Computed values

* Rh in Fm-3m, randomly placed Zr atoms on Rh sites, 2.9 per 100 lattice sites: LDA on PBEsol geometries Fermi-level DOS per atom 1.2 states/(eV atom)
* prereaction complex for gas-phase formation of BCl2SCH3 and HCl from BCl3 and CH3SH by protonolysis, multiplicity: singlet: ωB97X-D3(BJ) r(B–Cl) of the scissile bond 1.82 Å, B-Cl Mayer bond order (bond broken by the reaction) 1.18, r(H–S) of the scissile bond 1.34 Å, H-S Mayer bond order (bond broken by the reaction) 0.94, r(B–S) for the bond made in the reaction 2.01 Å, Mayer bond order of the B–S bond formed in the reaction 0.77